Computed values

Compound & Space group & Method & Fr₂TeCl₆–Cs₂TeCl₆ mixing energy (Fm3̄m endmembers as reference) [meV per atom] \\
\hline
cubic FrCsTeCl₆ & F4̄3m & LC-ωPBE & 0.279 \\